Yb2RuH6 in Fm-3m, neutral Yb vacancy, 36-atom cell, from the pure elements / LAK (remark: doubtful: it includes the strain energy of another functional's geometry) / defect formation energy 7.1 eV
trigonal Al3ZnSc3Ge2 in #157, neutral scandium self-interstitial, 27-atom cell, from the pure elements / r2SCAN+SOC (remark: doubtful: it includes the strain energy of another functional's geometry) / defect formation energy 3.6 eV
Cu2InAlS2Se2 in C2, neutral Al vacancy, 32-atom cell, from the pure elements / r2SCAN+D3(BJ) / defect formation energy 3.8 eV
cubic Rh7Mo in #225, neutral carbon interstitial, 32-atom cell, Rh-rich / hybrid DFT (HSE06) (remark: doubtful: it includes the strain energy of another functional's geometry) / defect formation energy 0.8 eV
orthorhombic Al4Ni2MoTi in #25, neutral antisite nickel on the aluminum sublattice (next to 6 Al, 4 Mo and 2 Ni), 32-atom cell, from the pure elements / DFT (r2SCAN) / defect formation energy 0.5 eV
trigonal Al8Ca3Ba in #156, neutral antisite calcium on the aluminum sublattice (site 2 of 4), 36-atom cell, from the pure elements / PET-OMat-S (machine-learned potential) / defect formation energy 1.0 eV
trigonal Cu2GeSe3 in #157, neutral vacant selenium site (next to 2 Cu and 2 Ge), 36-atom cell, from the pure elements / hybrid DFT (HSE06) (remark: doubtful: it includes the strain energy of another functional's geometry) / defect formation energy 0.4 eV
Fe6GeSi in P4/mmm, neutral Fe-on-Ge antisite, 32-atom cell, from the pure elements / DFT (PBEsol) / defect formation energy 1.2 eV
monoclinic MoW3Se7Te in #6, neutral antisite tellurium on the selenium sublattice (site 4 of 7), 24-atom cell, from the pure elements / rVV10 / defect formation energy 0.8 eV
FeCoGaSi in F-43m, neutral Ga vacancy, 32-atom cell, from the pure elements / r2SCAN+rVV10 / defect formation energy 0.5 eV
monoclinic BiInSc4O in #11, neutral vacant scandium site (site 3 of 3), 28-atom cell, from the pure elements / DFT (PBEsol) (remark: doubtful: it relaxed to a cell whose proportions differ from the given one's by over 8%) / defect formation energy 1.1 eV
tetragonal SnAlMg4 in #123, neutral vacant aluminum site, 24-atom cell, from the pure elements / DFT (r2SCAN) / defect formation energy 0.8 eV